Simulation summary

At the GW (G0W0 from PBE) level, ZrOSe in F-43m (on the lattice of ZrOS) shows a calculated energy band gap of 1.38 eV.

According to GGA-PBE, Cd3AlGaSnO8 in Cm (-2% (010) biaxial strain) has an electron band mass of 0.19 m_0.

According to SevenNet-l3i5 (machine-learned potential), Ba4SbNbS8 in C2/m has a formation energy of -1.46 eV per atom.

As measured, TiC (cubic, Fm-3m) at ambient pressure has a melting point of 3065 °C (listed as melting or decomposition). According to r²SCAN, rock salt titanium monocarbide (P = 4 GPa) has a DOS within ~0.2 eV of E_F of 0.128 states/eV per atom and a m.p. of 3374 K.